Simulation summary

## Fe6Mn2Ta(011) surface (Imm2, orthorhombic)
r2SCAN meta-GGA results
surface energy: 2.23 J/m^2

## B13O6S9(0001) surface (P321, trigonal)
r²SCAN+rVV10 results
surface energy: 0.14 J/m^2